formula & symmetry & case & method & remark & result \\
\hline
amorphous InGaZnO4 generated with a cooling rate of 270 K/ps & - & O atom (bonded to 1 In, 1 Ga and 2 Zn; 3.09 Å from the defect) at an O vacancy (charge +2; the missing O was bonded to 3 In; nearest metals In at 2.3 Å, In at 2.5 Å, In at 2.7 Å, In at 3.2 Å and Ga at 3.5 Å) & LAK on r2SCAN geometries & such values missed their lab check; a learned potential made the glass & ¹⁷O NMR quadrupolar coupling parameter C_Q -3.12 MHz \\
monoclinic HfO2 & P21/c & Co on Hf's site, charge +1, spin 1, about C1 symmetry, nucleus: O with 1 Co at 1.83 Å and 2 Hf at 2.11 to 2.16 Å, 1.83 Å from the atom with the most spin & DD-PBE0 on HSE06 geometries & a lower, rearranged state exists; the ground state is unsure & ¹⁷O isotropic hyperfine coupling constant -5.40 MHz; electron–nuclear dipolar coupling constant T for ¹⁷O (A∥ = A_iso + 2T) -8.25 MHz; e²qQ/h for ¹⁷O -6.75 MHz; site spin magnetisation (Voronoi-cell integration) 0.042 electrons \\
capture of a free electron by vapor-phase VO(NH2) with dissociation to VO⁻ + NH2 & - & - & CCSD(T)//ωB97X-D3(BJ) & not checked against measurements; some of this molecule's thresholds have a large triples correction; spin-contaminated & thermodynamic threshold (T = 0 K) 2.20 eV \\
reaction Al(acac)(CH3)* → Al(acac)* + CH3* on Al/Ni-terminated NiAl(110) & - & acac: acetylacetonate & rev-vdW-DF2 & this method puts whole depositions too far uphill & reaction energy with each species adsorbed separately 0.62 eV \\
amorphous indium gallium zinc oxide with an atomic ratio of In:Ga:Zn = 3:1:2 & - & O atom (bonded to 1 In, 1 Ga and 1 Zn at 1.92 to 2.05 Å), pristine structure from quench run 5 & r2SCAN & such values missed their lab check; a learned potential made the glass & ¹⁷O NMR quadrupolar coupling parameter C_Q 4.45 MHz; η (EFG) 0.25 \\
Si(001) 2×1 surface, H-terminated away from the reaction site, with one Ga atom in the nearest top-layer site of the same kind not bonded to the reaction site & - & reaction SiHCl3(g) → SiHCl2* + Cl* (dissociative adsorption) at the two atoms of one dimer (bare Si and bare Si), bare Ga (no H), cell area 2.36 nm² & rev-vdW-DF2//r2SCAN+rVV10 & not checked against measurements & adsorption energy of the reactant before it reacts (negative values mean binding) -0.46 eV; energy change on going from the separated reactants to the product -2.28 eV \\
rhombohedral perovskite lanthanum aluminate & - & interstitial Cu (Cu_i), in the lowest-lying minimum on its diffusion path & HSE06 & rough, as the host's stress is far from linear; a rival form or path lies close; not checked against measurements & minimum principal component of the elastic dipole tensor, charge state +1, Fermi level at the valence band maximum (positive for expansion) 13.2 eV; P_2 (principal elastic dipole components ordered P_1 ≤ P_2 ≤ P_3, positive = expansive), q = +1, E_F = E_VBM 15.6 eV; maximum principal elastic dipole, charge +1, E_F − E_VBM = 0 (positive for expansion) 27.5 eV \\
gas-phase reaction In(iPr-fmd)3 + NH3 → In(NH2)(iPr-fmd)2 + HiPr-fmd & - & iPr-fmd: N,N'-diisopropylformamidinato & ωB97M(2)//PBE0-D3(BJ) & not checked against measurements; the saddle lies below the separated products; the barrier from the reactants' complex may be much higher & ΔH^‡ at 298 K for one step, referenced to isolated reactants 4.4 kJ mol⁻¹ \\
pseudomorphic Pt overlayer on Au(110) & - & - & r2SCAN+rVV10 & this method missed its lab check on wetting & energy cost per film atom of growing monolayer 1 from strain-free bulk metal (negative when wetting is favoured) 0.73 eV; change in surface free energy from the first ML at 0 K, with the metal chemical potential set to the bulk metal 0.98 J m-2; binding energy per atom of the first monolayer relative to free atoms (positive = bound) 5.38 eV; ΔE_bury per atom (first ML beneath one substrate layer) -0.41 eV \\
gas-phase reaction Rh(C5Me5)(cod) + H2 → RhH(cod) + C5Me5H & - & cod: 1,5-cyclooctadiene & transition-state theory on ωB97M-V//PBE0-D3(BJ) & not checked against measurements; the saddle lies below the separated products; oxidative addition wasn't searched & log10 of the reaction frequency per molecule (s⁻¹) in 100 Pa of co-reactant at 200 °C -16.8; log10 of the reaction frequency per molecule (s⁻¹) in 100 Pa of co-reactant at 300 °C -13.2; log10 of the reaction frequency per molecule (s⁻¹) in 100 Pa of co-reactant at 400 °C -10.8 \\
hydrogen interstitial (H_i) in a-In-Ga-Zn-O with In:Ga:Zn = 3:2:1 & - & q = +1, hydroxyl, r(O–Ga) = 1.87 Å, r(O–In) = 2.18 Å, r(H···O) = 1.46 Å for the next-nearest O & r2SCAN & a learned potential made the glass; this method's wavenumbers just missed their lab check & O-H stretching vibration wavenumber without anharmonic correction 2492 1/cm; length of the O–H bond 1.028 Å; net charge on H by Bader partitioning 0.64 e \\
orthorhombic Ni5Al3 & Cmmm & site-exchange disorder, LRO parameter 0.00, ordered = 1, random = 0, no phonons, orientation-averaged & LDA + Kubo-Greenwood on PBEsol geometries & not checked against measurements; a cell changed shape, which a film might not allow & residual (zero-temperature) resistivity 60.8 μΩ·cm \\
vapor-phase elimination of atomic Cl from CuCl(NH3) to give Cu(NH3) & - & - & CCSD(T)//ωB97X-D3(BJ) & not checked against measurements & BDE(0 K) 5.08 eV \\
(101) surface of α-cristobalite SiO2 with a single-silanol density of 4.9 nm⁻² & - & etch step (*CH2)(*O)2SiF + HF(g) + NH3(g) → (*CH2)(*O)SiF2 + *OH + NH3(g) (HF breaking the Si-O back bond, with NH3 as the proton's relay; CH2 in place of one of the site's O neighbours), 1.63 nm² slab model & r2SCAN+rVV10 & this method missed its lab check on barriers; a better way to the gas may need less; a lower adsorbed state, with the proton already passed, may exist & largest forward energy span between any two states of the reaction profile, including desorption 1.66 eV \\
otherwise H-passivated (110) surface of Si & - & gain peak (mostly the Si-H stretch of SiH2 bonded to two Si) in the infrared difference spectrum (after less before, reacting groups only, field normal to the surface, 20 cm-1 line width) of the step Si2H6(g) → Si2H5* + H* (at two bonded surface atoms (bare Si and bare Si)), A_cell = 1.3 nm² & r2SCAN+rVV10 & the product may have lower forms & band position (harmonic approximation) 2153 1/cm \\
reaction HCOOH* → HCO* + OH* on Ru(0001) precovered with 1.3 (EtCp) per nm² & - & lateral cell area: 1.59 nm² & rev-vdW-DF2 & - & carbon-oxygen distance in the activated complex (bond being broken) 1.94 Å; absolute value of the transition-state imaginary frequency, frozen slab 276 1/cm; q_Bader(ads) at the TS -0.80 e; ZPE(TS) − ZPE(reactant state) -0.04 eV \\
Si30C10O55H30 model of organosilicate glass (SiCOH) with a methyl-to-silicon ratio of 1:3 & - & reaction Si-CH3 + HF → Si-F + CH4 of one molecule with one Si-CH3 bond, lowest identified by screening such bonds & PBE0-D3(BJ) on r2SCAN+rVV10 geometries & barely checked against measurements; the glass is a bond-switching model; probably about 0.2 eV too low, to judge by coupled cluster on molecules & transition-state energy relative to the gas-phase molecule and pristine glass 1.38 eV \\
capture of a free electron by vapor-phase Y(SiH3)3 with dissociation to Y(SiH3)2⁻ + SiH3 & - & - & ωB97M-V//ωB97X-D3(BJ) & not checked against measurements & thermodynamic threshold (T = 0 K) 0.96 eV \\
gaseous AsFCl2 & - & name: dichlorofluoroarsine & ωB97M-V//ωB97X-D3(BJ) & not checked against measurements & ionization energy (adiabatic) 10.84 eV; adiabatic electron affinity 1.62 eV; anion vertical detachment energy 3.79 eV \\
In-doped zinc-blende Al0.67Sc0.33N (4.17% of cations replaced) & - & fully relaxed, single Al30Sc16In2N48 SQS & LDA & not checked against measurements & a lattice parameter 4.519 Å \\
amorphous indium gallium zinc oxide with an atomic ratio of In:Ga:Zn = 2:1:1 & - & O atom (bonded to 2 In and 2 Zn; 3.83 Å from the defect) at interstitial H (charge +1; as a hydroxyl; nearest metals Zn at 2.5 Å, In at 2.5 Å, In at 2.6 Å, Ga at 2.7 Å and In at 3.1 Å) & HSE06 on r2SCAN geometries & such values missed their lab check; a learned potential made the glass & ¹⁷O NMR quadrupolar coupling parameter C_Q 1.93 MHz \\
gas-phase dissociative ionization e⁻ + TeMe(SiH3) → TeMe⁺ + SiH3 + 2 e⁻ & - & - & ωB97M-V//ωB97X-D3(BJ) & not checked against measurements & thermodynamic threshold (T = 0 K) 10.95 eV \\
splitting of chemisorbed CH3CH2CH into adsorbed CH3CH2C and a hydrogen adatom on Si-terminated NiSi2(111) & - & - & optB88-vdW//rev-vdW-DF2 & the same calculation in rev-vdW-DF2 missed its lab check & reaction barrier measured from the adsorbed reactant 1.54 eV \\
Si0.5Ge0.5(100)-(2×1):H with one H per dimer atom & - & Si atom (in F2Si; bonded to 2 F, and to Si and Ge of the surface) of reacted SiF2 (inserted into a surface Ge-Si bond), adsorbate coverage of 0.82 per nm² & HSE06 ΔSCF on r2SCAN+rVV10 geometries & its lab check passed, but had no case like this; one random arrangement of the alloy; other products may be lower & Si 2p3/2 binding energy (referenced to the vacuum level of the adsorbate-free surface, calibrated to one measured line) 106.34 eV; ΔBE(Si 2p3/2) vs. the substrate peak 2.34 eV \\